Calculated properties

- TiO(H2PO4)(H2O)4⁺ (aq), distorted octahedral, singlet, ligand bound by 1 phosphoryl O, protonated at phosphoryl O ×2; ligand, in any protonation state: phosphate: B3LYP-D4/C-PCM with no outer waters bond length r(O-H) at the H bearing the most positive charge 0.972 angstrom, zero-point vibrational energy (ZPVE) 372.0 kJ/mol, coordination number of Ti 6
- aqueous [NbO(O2)(OH)(H2O)3], distorted pentagonal bipyramidal, singlet, ligand bound by 2 O; ligand, in any protonation state: peroxide: B3LYP-D4/C-PCM with no outer waters bond length r(O-H) at the H bearing the most positive charge 0.972 angstrom, zero-point vibrational energy (ZPVE) 248.7 kJ/mol, coordination number of Nb 7
- neutral complex [RuF(OH)2(H2O)3] in water, octahedral, S = 1/2: B3LYP-D4/C-PCM with no outer waters bond length r(O-H) at the H bearing the most positive charge 0.973 angstrom, zero-point vibrational energy (ZPVE) 273.7 kJ/mol, coordination number of Ru 6
- aqueous [Bi(C3H4N2)(OH)(H2O)5]²⁺, distorted pentagonal bipyramidal, singlet, ligand bound by 1 ring N, protonated at ring N; ligand, in any protonation state: imidazole: B3LYP-D4/C-PCM with no outer waters bond length r(O-H) at the H bearing the most positive charge 0.972 angstrom, zero-point vibrational energy (ZPVE) 537.6 kJ/mol, coordination number of Bi 7
- neutral complex [VO(C2O4)(OH)(H2O)2] in water, distorted octahedral, singlet, ligand bound by 2 carboxyl O; ligand, in any protonation state: oxalate: B3LYP-D4/C-PCM with no outer waters bond length r(O-H) at the H bearing the most positive charge 0.973 angstrom, zero-point vibrational energy (ZPVE) 246.6 kJ/mol, coordination number of V 6
- aqueous [CoCl(OH)(H2O)3], trigonal bipyramidal, quartet: B3LYP-D4/C-PCM with no outer waters bond length r(O-H) at the H bearing the most positive charge 0.971 angstrom, zero-point vibrational energy (ZPVE) 226.1 kJ/mol, coordination number of Co 5
- neutral complex [Si(C3H2O4)(C3H3O4)(OH)(H2O)2] in water, octahedral, singlet, ligand bound by 3 carboxyl O, protonated at carboxyl O; ligand, in any protonation state: malonate: B3LYP-D4/C-PCM with no outer waters bond length r(O-H) at the H bearing the most positive charge 0.973 angstrom, zero-point vibrational energy (ZPVE) 500.2 kJ/mol, coordination number of Si 6
- neutral complex [CuBr(H2O)3] in water, distorted tetrahedral, singlet: B3LYP-D4/C-PCM with no outer waters bond length r(O-H) at the H bearing the most positive charge 0.970 angstrom, zero-point vibrational energy (ZPVE) 185.7 kJ/mol, coordination number of Cu 4
- [NbOF3(OH)2]²⁻(aq), octahedral structure, 2S + 1 = 1: B3LYP-D4/C-PCM with no outer waters bond length r(O-H) at the H bearing the most positive charge 0.969 angstrom, zero-point vibrational energy (ZPVE) 87.6 kJ/mol, coordination number of Nb 6
- VOCl(OH)(H2O)3⁺ (aq), distorted coordination octahedron, total spin 0: B3LYP-D4/C-PCM with no outer waters bond length r(O-H) at the H bearing the most positive charge 0.973 angstrom, zero-point vibrational energy (ZPVE) 246.7 kJ/mol, coordination number of V 6
- aqueous [SiF2(OH)2], tetrahedral, singlet: B3LYP-D4/C-PCM with no outer waters bond length r(O-H) at the H bearing the most positive charge 0.970 angstrom, zero-point vibrational energy (ZPVE) 88.6 kJ/mol, coordination number of Si 4
- Fe(C2H4NO2)(H2O)4⁺ (aq), octahedral, quintet, ligand bound by 1 amine N and 1 carboxyl O; ligand, in any protonation state: glycinate: B3LYP-D4/C-PCM with no outer waters bond length r(O-H) at the H bearing the most positive charge 0.971 angstrom, zero-point vibrational energy (ZPVE) 436.4 kJ/mol, coordination number of Fe 6